1. β-Ga2O3, complex of interstitial oxygen and an interstitial hydrogen atom: PBE0 pair binding energy (H_i^+ + O_i^+ -> (H_i–O_i)^2+, energy cost of separating the pair) -0.24 eV, pair binding energy (H_i^+ + O_i^0 -> (H_i–O_i)^+, energy cost of separating the pair) 0.32 eV, pair binding energy (H_i^+ + O_i^2- -> (H_i–O_i)^-, energy cost of separating the pair) 1.80 eV
2. rock-salt SrO, nitrogen atom occupying an oxygen lattice site: HSE06 trap level Et − Ev (+/0) 1.11 eV, trap depth Ec − Et (+/0) 3.69 eV, trap level Et − Ev (0/-) 2.57 eV, trap depth Ec − Et (0/-) 2.22 eV
3. theta-Al2O3, complex of a hafnium atom occupying an aluminum lattice site and a gallium atom occupying an aluminum lattice site: PBE0 pair binding energy (Ga_Al^0 + Hf_Al^+ -> (Ga_Al–Hf_Al)^+, energy cost of separating the pair) -0.02 eV, pair binding energy (Ga_Al^0 + Hf_Al^- -> (Ga_Al–Hf_Al)^-, energy cost of separating the pair) 0.73 eV
4. Heusler Pd2ZrAl(111) surface in Fm-3m, No. 225, terminated by Pd over Al: r2SCAN E_vac − EF 4.1 eV
5. orthorhombic K2Na3SiP3(001) surface in Pnma, No. 62, terminated by Na over P: r2SCAN+rVV10 out-of-plane displacement of outer sodium atoms (positive away from the slab centre) 0.04 Å
6. TlPrMo2O8 in P4/nnc, (112) surface, ending in O over O, from the bulk band edges: HSE06 (remark: 4f levels left out) conduction band minimum below the vacuum level 3.1 eV
7. Pb2ZrTiO6 in R3m, H on O's site, site 9b at 0.17 0.83 0.29: DD-RSH-CAM ZPL position for hole capture by a center of charge 0 2.82 eV, Franck-Condon shift dFC for capture of a hole by a center of charge 0 1.14 eV, mean phonon energy ħω for hole capture at q = 0 88 meV, classical barrier ΔEb for non-radiative hole capture in the 0 charge state 0.62 eV, emission peak energy for radiative hole capture in charge state 0 1.68 eV, spectral width of the emission at room temperature (h⁺ capture, initial q = 0) 0.77 eV
8. orthorhombic Y3CoO6(100) surface in Cmc2_1, No. 36, terminated by half a layer of O over Y, half a layer of O and YCoO2: r2SCAN+U local moment on the cobalt atoms nearest the surface 2.84 μ_B
9. β-K2SO4-type Ba2SiO4(001) surface, terminated by Ba over 2 O, from the bulk band edges: r2SCAN conduction band minimum below the vacuum level -1.1 eV
10. orthorhombic BaYCuTe2Se in Cmcm, No. 63, iron atom occupying a copper lattice site, at the defect's most favorable μ limit: r2SCAN+rVV10 with HSE06 band edges formation energy at the VBM for charge state +2 0.00 eV, formation energy at the VBM for charge state +1 -0.01 eV, formation energy at the VBM for charge state 0 0.72 eV
11. tetragonal LaPdGa6(100) surface in P4/mmm, No. 123, terminated by LaPdGa2 over 4 Ga and, on the other side, terminated by 4 Ga over LaPdGa2: r2SCAN averaged surface energy E_surf 0.92 J/m², mean tensile surface stress τ (in-plane average) 2.3 N/m
12. Mg2ZnO3 in Cmc21, Al on Mg's site: HSE06 trap level Et − Ev (+/0) 4.19 eV, trap depth Ec − Et (+/0) 0.11 eV
13. monoclinic YWN3(11-1) surface in C2/c, No. 15, terminated by W over YN, from the bulk band edges: HSE06 valence band maximum below the vacuum level 3.9 eV
14. Ba2Zn2F9 in Pnma: r2SCAN net magnetization 0.1 μB/atom
15. monoclinic Ca6Sb2AsP in P2_1/c, No. 14, carbon atom occupying a phosphorus lattice site, at the defect's most favorable μ limit: r2SCAN+rVV10 with HSE06 band edges formation energy with the Fermi level at midgap 2.56 eV
16. monoclinic Ag2RuO2F4(001) surface in C2/m, No. 12, terminated by O over Ag, from the bulk band edges: r2SCAN+rVV10 conduction band minimum below the vacuum level 5.5 eV
17. Si, complex of a substitutional sulfur impurity and a substitutional bismuth impurity: r2SCAN trap level Et − Ev (+/0) 0.70 eV
18. trigonal Mg3Sb2 in P-3m1, No. 164, aluminum atom occupying a magnesium lattice site, Wyckoff position 2d (1/3, 2/3, 0.37): HSE06 trap level Et − Ev (+/0) 0.62 eV, trap depth Ec − Et (+/0) 0.00 eV
19. PKU-5 (Al4B6O15), O vacancy, site 9b at 0.07 0.68 0.26, in the growth that favours it most: r2SCAN with HSE06 band edges (remark: further charges may be stable) formation energy with the Fermi level at midgap 2.56 eV
20. monoclinic Ba3P2Se8 in P2_1/c, No. 14, arsenic atom occupying a selenium lattice site, 4e (0.12, 0.55, 0.15): r2SCAN+rVV10 with HSE06 band edges no-phonon line energy for electron trapping by the defect in charge state 0 1.16 eV, reorganization energy for electron capture by the q = 0 defect 0.42 eV, mean phonon energy Eph for capture of an electron by the 0 charge state 23 meV, lower-bound estimate of the Huang–Rhys parameter S for electron trapping in charge state 0 18.5, classical electron capture barrier for charge state 0 0.32 eV, emission peak energy for radiative electron capture in charge state 0 0.74 eV
21. Bi12TiO20 in I23, N on O's site, site 8c at 0.19 0.19 0.19: r2SCAN with HSE06 band edges spectral width of the emission at room temperature (e⁻ capture, initial q = 0) 0.58 eV
22. monoclinic Sr2Zn2As3 in C2/m, No. 12, tin atom occupying an arsenic lattice site, atomic position 4i: 0.43, 0, 0.38: r2SCAN with HSE06 band edges trap level Et − Ev (+/0) 0.15 eV, trap depth Ec − Et (+/0) 0.50 eV, trap level Et − Ev (0/-) 0.54 eV, trap depth Ec − Et (0/-) 0.12 eV
23. orthorhombic Ga5P3Se3 in Pmm2, No. 25, antisite selenium on the gallium sublattice, 2h site at (0.5, 0.16, 0.5): HSE06 (remark: further charges may be stable) trap level Et − Ev (+/0) 0.18 eV, trap depth Ec − Et (+/0) 1.41 eV, trap level Et − Ev (0/-) 0.35 eV, trap depth Ec − Et (0/-) 1.24 eV
24. monoclinic Sr2MgReO6(001) surface in C2/m, No. 12, terminated by half a layer of Mg over O: r2SCAN surface energy γ 1.4 J/m²
25. NaPrTe2 in Fd-3m, Pr on Na's site, in the growth that favours it most: r2SCAN+rVV10 with HSE06 band edges (remark: further charges may be stable) formation energy at the VBM for charge state +2 -2.66 eV, formation energy at the VBM for charge state +1 -1.17 eV
26. tetragonal La2InGe2(210) surface in P4/mbm, No. 127, terminated by half a layer of In over Ge: r2SCAN surface energy γ 0.8 J/m²
27. trigonal GaGeO3 in P-31m, No. 162, sulfur atom occupying an oxygen lattice site, at the defect's most favorable μ limit: r2SCAN with HSE06 band edges (remark: further charges may be stable) formation energy at the VBM for charge state 0 1.12 eV
28. cubic BiCoSe in P2_13, No. 198, antimony atom occupying a selenium lattice site, at the defect's most favorable μ limit: r2SCAN with HSE06 band edges formation energy at the VBM for charge state 0 1.15 eV, formation energy at the VBM for charge state -1 1.15 eV
29. tetragonal InAlSb2 in P-4m2, No. 115, magnesium atom occupying an aluminum lattice site, at the defect's most favorable μ limit: r2SCAN+rVV10 with HSE06 band edges formation energy at the VBM for charge state 0 0.68 eV, formation energy at the VBM for charge state -1 0.71 eV
30. trigonal LiMnFeF6(11-20) surface in P321, No. 150, terminated by half a layer of F over Li, from the bulk band edges: r2SCAN+U conduction band minimum below the vacuum level 5.0 eV
31. hexagonal SnTaS2(0001) surface in P6_3/mmc, No. 194, terminated by Sn over S: r2SCAN E_vac − EF 3.2 eV
32. tetragonal Cd3BeTe4 in I-42m, No. 121, antisite tellurium on the cadmium sublattice, 2a (0, 0, 0): r2SCAN+rVV10 with HSE06 band edges trap level Et − Ev (-/2-) 1.38 eV, trap depth Ec − Et (-/2-) 0.69 eV